## chalcopyrite ZnSnP2 in I-42d
OFR2 results
B_0: 72 GPa
experiment: bulk modulus 69.4 GPa (chalcopyrite, 298 K)